TlClO3 (#160)
functional: r2SCAN
vibrational free energy (50 K): 62 meV/atom
vibrational free energy (100 K): 56 meV/atom
vibrational free energy (200 K): 34 meV/atom
vibrational free energy (298 K): 4 meV/atom
vibrational free energy (600 K): -123 meV/atom
vibrational free energy (1000 K): -345 meV/atom

As2S5 (#15)
functional: r2SCAN+rVV10
vibrational free energy (50 K): 38 meV/atom
vibrational free energy (100 K): 33 meV/atom
vibrational free energy (200 K): 13 meV/atom
vibrational free energy (298 K): -16 meV/atom
vibrational free energy (600 K): -148 meV/atom
vibrational free energy (1000 K): -381 meV/atom

Bi2CuO4 (#108)
functional: r2SCAN
vibrational free energy (50 K): 55 meV/atom
vibrational free energy (100 K): 51 meV/atom
vibrational free energy (200 K): 38 meV/atom
vibrational free energy (298 K): 16 meV/atom
vibrational free energy (600 K): -90 meV/atom
vibrational free energy (1000 K): -287 meV/atom

Y2ScSbO7 (Imma)
functional: r2SCAN
vibrational free energy (50 K): 66 meV/atom
vibrational free energy (100 K): 65 meV/atom
vibrational free energy (200 K): 56 meV/atom
vibrational free energy (298 K): 40 meV/atom
vibrational free energy (600 K): -46 meV/atom
vibrational free energy (1000 K): -215 meV/atom

C10H14CdN4O4 (P-1)
functional: r2SCAN+rVV10
vibrational free energy (50 K): 205 meV/atom
vibrational free energy (100 K): 204 meV/atom
vibrational free energy (200 K): 197 meV/atom
vibrational free energy (298 K): 186 meV/atom
vibrational free energy (600 K): 135 meV/atom
vibrational free energy (1000 K): 29 meV/atom

olivine FePO4 (#62)
functional: r2SCAN+U
vibrational free energy (50 K): 92 meV/atom
vibrational free energy (100 K): 91 meV/atom
vibrational free energy (200 K): 84 meV/atom
vibrational free energy (298 K): 72 meV/atom
vibrational free energy (600 K): 2 meV/atom
vibrational free energy (1000 K): -141 meV/atom

AgMg2InTe4 (#121)
functional: r2SCAN+rVV10
vibrational free energy (50 K): 23 meV/atom
vibrational free energy (100 K): 15 meV/atom
vibrational free energy (200 K): -13 meV/atom
vibrational free energy (298 K): -52 meV/atom
vibrational free energy (600 K): -215 meV/atom
vibrational free energy (1000 K): -491 meV/atom

BaCuSi2P3 (#11)
functional: r2SCAN
vibrational free energy (50 K): 44 meV/atom
vibrational free energy (100 K): 40 meV/atom
vibrational free energy (200 K): 24 meV/atom
vibrational free energy (298 K): -2 meV/atom
vibrational free energy (600 K): -120 meV/atom
vibrational free energy (1000 K): -336 meV/atom

CuInO(PO4) (Pnma)
functional: r2SCAN
vibrational free energy (50 K): 81 meV/atom
vibrational free energy (100 K): 80 meV/atom
vibrational free energy (200 K): 71 meV/atom
vibrational free energy (298 K): 55 meV/atom
vibrational free energy (600 K): -26 meV/atom
vibrational free energy (1000 K): -186 meV/atom

HgAu2F8 (P4/mcc)
functional: r2SCAN
vibrational free energy (50 K): 47 meV/atom
vibrational free energy (100 K): 43 meV/atom
vibrational free energy (200 K): 25 meV/atom
vibrational free energy (298 K): -1 meV/atom
vibrational free energy (600 K): -122 meV/atom
vibrational free energy (1000 K): -339 meV/atom

ZnWN2 (#186)
functional: r2SCAN
vibrational free energy (50 K): 73 meV/atom
vibrational free energy (100 K): 72 meV/atom
vibrational free energy (200 K): 63 meV/atom
vibrational free energy (298 K): 48 meV/atom
vibrational free energy (600 K): -34 meV/atom
vibrational free energy (1000 K): -197 meV/atom

full-Heusler Fe2TaAl
functional: r2SCAN
vibrational free energy (50 K): 48 meV/atom
vibrational free energy (100 K): 46 meV/atom
vibrational free energy (200 K): 36 meV/atom
vibrational free energy (298 K): 17 meV/atom
vibrational free energy (600 K): -82 meV/atom
vibrational free energy (1000 K): -272 meV/atom

TiSn6F16 (#15)
functional: r2SCAN+rVV10
vibrational free energy (50 K): 40 meV/atom
vibrational free energy (100 K): 36 meV/atom
vibrational free energy (200 K): 17 meV/atom
vibrational free energy (298 K): -12 meV/atom
vibrational free energy (600 K): -140 meV/atom
vibrational free energy (1000 K): -367 meV/atom

Al2VO5 (#63)
functional: r2SCAN+U
vibrational free energy (50 K): 84 meV/atom
vibrational free energy (100 K): 84 meV/atom
vibrational free energy (200 K): 78 meV/atom
vibrational free energy (298 K): 67 meV/atom
vibrational free energy (600 K): 1 meV/atom
vibrational free energy (1000 K): -140 meV/atom

In(TeO3)F (P21/c)
functional: r2SCAN+rVV10
vibrational free energy (50 K): 60 meV/atom
vibrational free energy (100 K): 57 meV/atom
vibrational free energy (200 K): 45 meV/atom
vibrational free energy (298 K): 26 meV/atom
vibrational free energy (600 K): -72 meV/atom
vibrational free energy (1000 K): -258 meV/atom

MgAlCrO4 (Imma)
functional: r2SCAN+U
vibrational free energy (50 K): 83 meV/atom
vibrational free energy (100 K): 83 meV/atom
vibrational free energy (200 K): 79 meV/atom
vibrational free energy (298 K): 69 meV/atom
vibrational free energy (600 K): 7 meV/atom
vibrational free energy (1000 K): -130 meV/atom

Ag2RuF8 (#12)
functional: r2SCAN
vibrational free energy (50 K): 45 meV/atom
vibrational free energy (100 K): 41 meV/atom
vibrational free energy (200 K): 22 meV/atom
vibrational free energy (298 K): -6 meV/atom
vibrational free energy (600 K): -130 meV/atom
vibrational free energy (1000 K): -353 meV/atom

AgScTe2 (P-3m1)
functional: r2SCAN+rVV10
vibrational free energy (50 K): 19 meV/atom
vibrational free energy (100 K): 11 meV/atom
vibrational free energy (200 K): -18 meV/atom
vibrational free energy (298 K): -59 meV/atom
vibrational free energy (600 K): -228 meV/atom
vibrational free energy (1000 K): -513 meV/atom

BaSr3Sn2 (#26)
functional: r2SCAN
vibrational free energy (50 K): 14 meV/atom
vibrational free energy (100 K): 5 meV/atom
vibrational free energy (200 K): -28 meV/atom
vibrational free energy (298 K): -73 meV/atom
vibrational free energy (600 K): -256 meV/atom
vibrational free energy (1000 K): -560 meV/atom

BaCu2CoSe4 (#40)
functional: r2SCAN
vibrational free energy (50 K): 24 meV/atom
vibrational free energy (100 K): 18 meV/atom
vibrational free energy (200 K): -6 meV/atom
vibrational free energy (298 K): -42 meV/atom
vibrational free energy (600 K): -196 meV/atom
vibrational free energy (1000 K): -460 meV/atom

MgFeTeO6 (#149)
functional: r2SCAN+U
vibrational free energy (50 K): 74 meV/atom
vibrational free energy (100 K): 73 meV/atom
vibrational free energy (200 K): 66 meV/atom
vibrational free energy (298 K): 53 meV/atom
vibrational free energy (600 K): -23 meV/atom
vibrational free energy (1000 K): -178 meV/atom

Fe2GeO4 (I41/a)
functional: r2SCAN+U
vibrational free energy (50 K): 66 meV/atom
vibrational free energy (100 K): 65 meV/atom
vibrational free energy (200 K): 57 meV/atom
vibrational free energy (298 K): 42 meV/atom
vibrational free energy (600 K): -41 meV/atom
vibrational free energy (1000 K): -207 meV/atom

RbCr3S3 (#176)
functional: r2SCAN
vibrational free energy (50 K): 37 meV/atom
vibrational free energy (100 K): 33 meV/atom
vibrational free energy (200 K): 16 meV/atom
vibrational free energy (298 K): -11 meV/atom
vibrational free energy (600 K): -137 meV/atom
vibrational free energy (1000 K): -362 meV/atom

Heusler Ni2MnIn
functional: r2SCAN
vibrational free energy (50 K): 30 meV/atom
vibrational free energy (100 K): 27 meV/atom
vibrational free energy (200 K): 9 meV/atom
vibrational free energy (298 K): -21 meV/atom
vibrational free energy (600 K): -153 meV/atom
vibrational free energy (1000 K): -389 meV/atom

AgBiP2S6 (P-1)
functional: r2SCAN+rVV10
vibrational free energy (50 K): 43 meV/atom
vibrational free energy (100 K): 39 meV/atom
vibrational free energy (200 K): 21 meV/atom
vibrational free energy (298 K): -7 meV/atom
vibrational free energy (600 K): -131 meV/atom
vibrational free energy (1000 K): -354 meV/atom

CuS2O6F2 (#2)
functional: r2SCAN+rVV10
vibrational free energy (50 K): 91 meV/atom
vibrational free energy (100 K): 89 meV/atom
vibrational free energy (200 K): 79 meV/atom
vibrational free energy (298 K): 62 meV/atom
vibrational free energy (600 K): -21 meV/atom
vibrational free energy (1000 K): -182 meV/atom

SrGeTeO6 (#149)
functional: r2SCAN
vibrational free energy (50 K): 73 meV/atom
vibrational free energy (100 K): 72 meV/atom
vibrational free energy (200 K): 64 meV/atom
vibrational free energy (298 K): 48 meV/atom
vibrational free energy (600 K): -33 meV/atom
vibrational free energy (1000 K): -194 meV/atom

ScPtAl (Pnma)
functional: r2SCAN
vibrational free energy (50 K): 35 meV/atom
vibrational free energy (100 K): 31 meV/atom
vibrational free energy (200 K): 14 meV/atom
vibrational free energy (298 K): -14 meV/atom
vibrational free energy (600 K): -142 meV/atom
vibrational free energy (1000 K): -370 meV/atom

SrNp2F12 (I4/mcm)
functional: r2SCAN
vibrational free energy (50 K): 45 meV/atom
vibrational free energy (100 K): 41 meV/atom
vibrational free energy (200 K): 25 meV/atom
vibrational free energy (298 K): 0.0 meV/atom
vibrational free energy (600 K): -117 meV/atom
vibrational free energy (1000 K): -331 meV/atom

Tl2PdCl6 (#225)
functional: r2SCAN+rVV10
vibrational free energy (50 K): 26 meV/atom
vibrational free energy (100 K): 18 meV/atom
vibrational free energy (200 K): -9 meV/atom
vibrational free energy (298 K): -47 meV/atom
vibrational free energy (600 K): -207 meV/atom
vibrational free energy (1000 K): -478 meV/atom

DyOF (#166)
functional: r2SCAN
vibrational free energy (50 K): 54 meV/atom
vibrational free energy (100 K): 52 meV/atom
vibrational free energy (200 K): 41 meV/atom
vibrational free energy (298 K): 22 meV/atom
vibrational free energy (600 K): -76 meV/atom
vibrational free energy (1000 K): -262 meV/atom

Ba3SrNb2O9 (#176)
functional: r2SCAN
vibrational free energy (50 K): 53 meV/atom
vibrational free energy (100 K): 50 meV/atom
vibrational free energy (200 K): 35 meV/atom
vibrational free energy (298 K): 11 meV/atom
vibrational free energy (600 K): -99 meV/atom
vibrational free energy (1000 K): -303 meV/atom